| compound | symmetry | case | method | result | observed |
|---|---|---|---|---|---|
| Ta₃Zr₂CN₄ | P3m1 | - | r2SCAN | ρ_calc 11.46 g/cc; mean nearest-neighbour (NN) spacing 2.235 Å; a-axis lattice constant 3.024 Å; c-axis lattice parameter 14.51 Å; average distance from the Zr site to its 6 nearest neighbors 2.333 Å | - |
| MoCr₄Ga | F4̄3m | - | r2SCAN | ρ_calc 8.195 g/cc; mean nearest-neighbour (NN) spacing 2.508 Å; a-axis lattice constant 6.716 Å; average distance from the Ga site to its 16 nearest neighbors 2.815 Å | - |
| Zr₄CrCN₄ | I4mm | - | PBEsol | ρ_calc 6.972 g/cc; mean nearest-neighbour (NN) spacing 2.174 Å; a-axis lattice constant 3.208 Å; c-axis lattice parameter 22.45 Å; average distance from the Zr site to its 6 nearest neighbors 2.272 Å | - |
| Fe₃Co₃Pt₄ | P3m1 | - | r2SCAN | ρ_calc 14.03 g/cc; mean nearest-neighbour (NN) spacing 2.550 Å; a-axis lattice constant 2.678 Å; c-axis lattice parameter 21.43 Å; average distance from the Pt site to its 12 nearest neighbors 2.737 Å | - |
| V₃S₂Se₄ | P3m1 | - | r2SCAN+D3(BJ) | ρ_calc 4.940 g/cc; mean nearest-neighbour (NN) spacing 2.444 Å; a-axis lattice constant 3.275 Å; c-axis lattice parameter 19.29 Å; average distance from the V site to its 6 nearest neighbors 2.444 Å | - |
| Ag₇AuAl₂Sb | Cm | - | r2SCAN | ρ_calc 9.640 g/cc; mean nearest-neighbour (NN) spacing 2.770 Å; a-axis lattice constant 14.77 Å; cell parameter along the b axis 4.072 Å; c-axis lattice parameter 6.736 Å; lattice angle β of the conventional cell 106.5 degrees | - |
| PbGe₁₃Si₂ | P3m1 | - | r2SCAN | ρ_calc 5.345 g/cc; mean nearest-neighbour (NN) spacing 2.453 Å; a-axis lattice constant 4.030 Å; c-axis lattice parameter 26.68 Å; average distance from the Pb site to its 4 nearest neighbors 2.649 Å | - |
| VRh₃ | Pm3̄m | biaxially strained by -0.8% in the (001) plane | r2SCAN | ρ_calc 11.17 g/cc; mean nearest-neighbour (NN) spacing 2.651 Å; d_min(V–first shell) 2.651 Å; d_max from V to its first coordination shell 2.671 Å; out-of-plane strain normal to (001) 0.717 % | - |
| MoReS₄ | P2₁/m | - | r2SCAN+D3(BJ) | ρ_calc 6.262 g/cc; mean nearest-neighbour (NN) spacing 2.382 Å; a-axis lattice constant 5.682 Å; cell parameter along the b axis 3.167 Å; c-axis lattice parameter 12.17 Å; lattice angle β of the conventional cell 96.53 degrees | - |
| ordered Ru₂Si₀.₅Ge₀.₅ | Pmn2₁ | - | r2SCAN | ρ_calc 10.45 g/cc; mean nearest-neighbour (NN) spacing 2.468 Å; a-axis lattice constant 4.050 Å; cell parameter along the b axis 5.314 Å; c-axis lattice parameter 7.455 Å; average distance from the Ru site to its 13 nearest neighbors 2.724 Å | - |
| TiAg2Al | P4/mmm | - | r2SCAN | ρ_calc 7.260 g/cc; mean nearest-neighbour (NN) spacing 2.780 Å; a-axis lattice constant 2.977 Å; c-axis lattice parameter 7.502 Å; average distance from the Ag site to its 13 nearest neighbors 2.921 Å | - |
| KZn₂F₅ | Immm | - | r2SCAN | ρ_calc 4.603 g/cc; mean nearest-neighbour (NN) spacing 2.142 Å; a-axis lattice constant 3.241 Å; cell parameter along the b axis 5.304 Å; c-axis lattice parameter 11.12 Å; average distance from the Zn site to its 7 nearest neighbors 2.115 Å | - |
| ZrIrSi | P6̄2m | - | r2SCAN | ρ_calc 10.80 g/cc; mean nearest-neighbour (NN) spacing 2.576 Å; a-axis lattice constant 6.459 Å; c-axis lattice parameter 3.976 Å; average distance from the Ir site to its 12 nearest neighbors 2.819 Å | - |
| LaMnSiN | P4/nmm | ferromagnetic (110) planes stacked antiferromagnetically | PBEsol | ρ_calc 6.428 g/cc; mean nearest-neighbour (NN) spacing 2.093 Å | - |
| ordered Cs₁.₅Na₁.₅Bi | P3m1 | - | HSE06 | ρ_calc 3.974 g/cc; mean nearest-neighbour (NN) spacing 3.503 Å; a-axis lattice constant 5.697 Å; c-axis lattice parameter 13.16 Å; average first-shell bond length around the Na site 3.754 Å | - |
| GaLuO₃ | R3m | - | PBEsol | ρ_calc 7.675 g/cc; mean nearest-neighbour (NN) spacing 2.071 Å; a-axis lattice constant 3.403 Å; c-axis lattice parameter 18.94 Å; average distance from the Lu site to its 5 nearest neighbors 2.106 Å | GaLuO3 (phase not stated): density 8.8 g/cm³ |
| CaLuSeS | P4mm | - | PBEsol | ρ_calc 6.314 g/cc; mean nearest-neighbour (NN) spacing 2.711 Å; a-axis lattice constant 3.933 Å; c-axis lattice parameter 11.09 Å; average distance from the Lu site to its 6 nearest neighbors 2.779 Å | - |
| bcc Fe | Im-3m | +1% biaxial strain in the (110) plane | PBEsol | ρ_calc 8.485 g/cc; mean nearest-neighbour (NN) spacing 2.407 Å; d_min(Fe–first shell) 2.407 Å; d_max from Fe to its first coordination shell 2.436 Å; out-of-plane strain normal to (110) -0.762 % | unstrained Fe (α, Im-3m): density 7.87 g/cm³ |
| ordered Sn₀.₇₅Ge₀.₂₅Se | R3m | - | PBEsol | ρ_calc 5.986 g/cc; mean nearest-neighbour (NN) spacing 2.775 Å; a-axis lattice constant 8.336 Å; c-axis lattice parameter 10.30 Å; average distance from the Se site to its 6 nearest neighbors 2.961 Å | - |
| Na₂LiSbS₄ | I4̄ | - | PBEsol | ρ_calc 2.685 g/cc; mean nearest-neighbour (NN) spacing 2.510 Å; a-axis lattice constant 6.880 Å; average distance from the S site to its 2 nearest neighbors 2.381 Å | - |
| Li2TlGaSe4 | Ama2 | - | PBEsol | ρ_calc 5.054 g/cc; mean nearest-neighbour (NN) spacing 2.442 Å; a-axis lattice constant 8.417 Å; cell parameter along the b axis 8.319 Å; c-axis lattice parameter 11.34 Å | - |
| LiRhCo₂C | P4/mmm | - | PBEsol | ρ_calc 7.355 g/cc; mean nearest-neighbour (NN) spacing 2.028 Å; a-axis lattice constant 3.697 Å; c-axis lattice parameter 3.960 Å; average distance from the Li site to its 12 nearest neighbors 2.677 Å | - |
| ordered Fe₃Sn₀.₅Ge₀.₅ | P4/mmm | - | r2SCAN | ρ_calc 8.306 g/cc; mean nearest-neighbour (NN) spacing 2.603 Å; a-axis lattice constant 3.769 Å; c-axis lattice parameter 7.409 Å; average distance from the Sn site to its 12 nearest neighbors 2.691 Å | - |
| V2CoGa | Ama2 | - | r2SCAN | ρ_calc 7.685 g/cc; mean nearest-neighbour (NN) spacing 2.343 Å; a-axis lattice constant 4.564 Å; cell parameter along the b axis 6.611 Å; c-axis lattice parameter 6.604 Å; average distance from the Co site to its 14 nearest neighbors 2.693 Å | - |
| NbMo₂Ru₃ | P6̄m2 | - | r2SCAN | ρ_calc 10.90 g/cc; mean nearest-neighbour (NN) spacing 2.702 Å; a-axis lattice constant 2.780 Å; c-axis lattice parameter 13.38 Å; average distance from the Nb site to its 12 nearest neighbors 2.810 Å | - |
| Sr₃CdSb₂O₉ | P3̄m1 | - | HSE06 | ρ_calc 6.146 g/cc; mean nearest-neighbour (NN) spacing 2.150 Å; a-axis lattice constant 5.764 Å; c-axis lattice parameter 7.163 Å; average distance from the Cd site to its 6 nearest neighbors 2.195 Å | - |
| IrNi₄Ag | P3m1 | - | r2SCAN | ρ_calc 11.73 g/cc; mean nearest-neighbour (NN) spacing 2.493 Å; a-axis lattice constant 2.634 Å; c-axis lattice parameter 12.60 Å; average distance from the Ni site to its 12 nearest neighbors 2.565 Å | - |
| rock-salt InTe | - | uniaxial [110] strain of -1% | r2SCAN | ρ_calc 6.674 g/cc; mean nearest-neighbour (NN) spacing 3.105 Å; d_min(Te–first shell) 3.105 Å; d_max from Te to its first coordination shell 3.128 Å; average transverse strain 0.352 % | unstrained InTe (tetragonal, I4/mcm): density 6.29 g/cm³ |
| Cu2CdSnS4 | P1 | - | r2SCAN | ρ_calc 4.720 g/cc; mean nearest-neighbour (NN) spacing 2.331 Å; a-axis lattice constant 6.767 Å; cell parameter along the b axis 6.770 Å; c-axis lattice parameter 7.893 Å | Cu2CdSnS4 (tetragonal, I-42m): density 4.77 g/cm³ (X-ray density) |
| HgCd4Te5 | R3m | - | PBEsol | ρ_calc 6.237 g/cc; mean nearest-neighbour (NN) spacing 2.813 Å; a-axis lattice constant 4.597 Å; c-axis lattice parameter 56.22 Å; average distance from the Cd site to its 4 nearest neighbors 2.813 Å | - |
| Mo3WS8 | Imm2 | - | r2SCAN+D3(BJ) | ρ_calc 5.624 g/cc; mean nearest-neighbour (NN) spacing 2.400 Å; a-axis lattice constant 3.169 Å; cell parameter along the b axis 24.72 Å; c-axis lattice parameter 5.489 Å; average distance from the W site to its 6 nearest neighbors 2.401 Å | - |
| Ag₂CuIn₂ | C2/m | - | PBEsol | ρ_calc 9.534 g/cc; mean nearest-neighbour (NN) spacing 2.824 Å; a-axis lattice constant 4.262 Å; cell parameter along the b axis 4.241 Å; c-axis lattice parameter 10.01 Å; lattice angle β of the conventional cell 101.6 degrees | - |